PBEsol+D3 predicts that a (11-20) thin film of B2NP (about 7 Å thick (on the ordered crystal's own axes), with Sb for the outermost P) has a calculated smallest direct gap of 0.734 eV.